DFT results

Sc4Sb3 (I-43d); DFT-r2SCAN; DOS at the Fermi level (SOC included): 0.35 per eV per atom
Cr2Rh6Pt (C2/m); DFT-r2SCAN; DOS at the Fermi level (SOC included): 1.04 per eV per atom; E_coh with spin-orbit coupling: 4.98 eV per atom
Ta14Al (P42/mnm); DFT-r2SCAN; DOS at the Fermi level (SOC included): 0.72 per eV per atom; E_coh with spin-orbit coupling: 7.30 eV per atom
Y5Mg4Pt2 (Pbam); DFT-r2SCAN; DOS at the Fermi level (SOC included): 0.88 per eV per atom; E_coh with spin-orbit coupling: 4.01 eV per atom
La3Pt8Cu (R3m); DFT-r2SCAN; DOS at the Fermi level (SOC included): 0.56 per eV per atom; E_coh with spin-orbit coupling: 5.65 eV per atom
TiIr (Cmcm); DFT-r2SCAN; DOS at the Fermi level (SOC included): 0.27 per eV per atom; E_coh with spin-orbit coupling: 6.46 eV per atom
Ba8PdPtAg2 (P2/m); DFT-r2SCAN; DOS at the Fermi level (SOC included): 0.63 per eV per atom
WNi2Ir (I-4m2); DFT-r2SCAN; DOS at the Fermi level (SOC included): 0.59 per eV per atom; E_coh with spin-orbit coupling: 5.97 eV per atom
Sc6Ir5Ga (Immm); DFT-r2SCAN; DOS at the Fermi level (SOC included): 0.17 per eV per atom
Hf4CuSi3 (Pmm2); DFT-r2SCAN; DOS at the Fermi level (SOC included): 0.48 per eV per atom; E_coh with spin-orbit coupling: 5.96 eV per atom
ZnRhTeO6 (P-31c); DFT-r2SCAN; DOS at the Fermi level (SOC included): 0.40 per eV per atom
Sr2PtGeN (P21/m); DFT-r2SCAN; DOS at the Fermi level (SOC included): 0.37 per eV per atom
LaEuTe4 (P4mm); r²SCAN+rVV10; DOS at the Fermi level (SOC included): 0.77 per eV per atom
WRhB (Cmcm); DFT-r2SCAN; DOS at the Fermi level (SOC included): 0.59 per eV per atom; E_coh with spin-orbit coupling: 6.60 eV per atom
TaNiS3 (P21/m); r²SCAN+rVV10; DOS at the Fermi level (SOC included): 0.43 per eV per atom; E_coh with spin-orbit coupling: 5.23 eV per atom
Sr2Pd4Sn3Sb (P-4m2); DFT-r2SCAN; DOS at the Fermi level (SOC included): 0.44 per eV per atom
SrPtSi3 (I4mm); DFT-r2SCAN; DOS at the Fermi level (SOC included): 0.28 per eV per atom
LaAuSi (P-6m2); DFT-r2SCAN; DOS at the Fermi level (SOC included): 0.72 per eV per atom
ScNiPtSn (F-43m); DFT-r2SCAN; DOS at the Fermi level (SOC included): 0.53 per eV per atom
Y3Sc7Ir4 (C2/m); DFT-r2SCAN; DOS at the Fermi level (SOC included): 1.05 per eV per atom; E_coh with spin-orbit coupling: 5.35 eV per atom
UCo3 (R-3m); DFT-r2SCAN; DOS at the Fermi level (SOC included): 1.08 per eV per atom
La2RhPt3Zn4 (P-4m2); DFT-r2SCAN; DOS at the Fermi level (SOC included): 0.46 per eV per atom; E_coh with spin-orbit coupling: 4.24 eV per atom
CaAuZn2Al (Imm2); DFT-r2SCAN; DOS at the Fermi level (SOC included): 0.45 per eV per atom
Sr2IrCu3Ge4 (P-4m2); DFT-r2SCAN; DOS at the Fermi level (SOC included): 0.40 per eV per atom
La2NiIr4As3 (P-4m2); DFT-r2SCAN; DOS at the Fermi level (SOC included): 0.34 per eV per atom
BaAgSn3 (I4mm); DFT-r2SCAN; DOS at the Fermi level (SOC included): 0.25 per eV per atom
CaPd2Au (P4/mmm); DFT-r2SCAN; DOS at the Fermi level (SOC included): 0.30 per eV per atom
CaAu2Zn2Ga2 (R-3m); DFT-r2SCAN; DOS at the Fermi level (SOC included): 0.31 per eV per atom
Ag2HgF5 (C2/c); DFT-r2SCAN; DOS at the Fermi level (SOC included): 0.11 per eV per atom
MgNi3Sn2 (P6/mmm); DFT-r2SCAN; DOS at the Fermi level (SOC included): 0.65 per eV per atom
Hf2Pt9Au (P4/mmm); DFT-r2SCAN; DOS at the Fermi level (SOC included): 0.65 per eV per atom
ordered Hf0.5Zr0.5Fe (Fm-3m); DFT-r2SCAN; DOS at the Fermi level (SOC included): 0.37 per eV per atom; E_coh with spin-orbit coupling: 5.29 eV per atom